According to HISS, a near-interface Al_Si defect on a Si DB site (three N neighbors) in the SiO2/Si3N4 stack (2.0 Å into the a-Si3N4 from interface 1) (remark: one site in one model; shallow levels aren't counted; includes a wider rearrangement of the stack) has an equilibrium charge state for EF = E_VBM of a-Si3N4 of 2 e and a stable charge state at the CBM of amorphous Si3N4 of -3 e.